First-principles data

1. AuSn₄Sb₃ (Pmn2₁): HSEsol DOS near E_F (about ±0.4 eV) 0.099 states/eV per atom